compound & space group & case & theory & T_N (fit to magnetic configurations) [K] \\
\hline
Fe$_2$WO$_6$ & Pbcn & transition: Néel & r2SCAN+U fit to orders, Monte Carlo & 195 \\